hexagonal AlTaHfC in P6_3mc, #186
functional: r²SCAN
remark: doubtful
ΔE relative to the P-3m1 ordered structure (0% unlike pairs): -32.47 meV per atom

hexagonal AlVHfC in P-6m2, #187, P3m1 order with 0% unlike pairs
functional: optB88-vdW
remark: doubtful: it includes the strain energy of another functional's geometry
ΔE relative to the P-3m1 ordered structure (0% unlike pairs): 5.013 meV per atom